Simulation summary

## zinc-blende CdTe (F-43m)
DFT-HSE06 results
ΔHf: -0.59 eV per atom
experimental value: formation enthalpy -92.47 kJ/mol, or -0.4792 eV/atom

## CaF2-type NiSi2
DFT-r2SCAN results
ΔHf: -0.34 eV per atom
experimental value: formation enthalpy -20.7 kcal/mol (CaF2 type)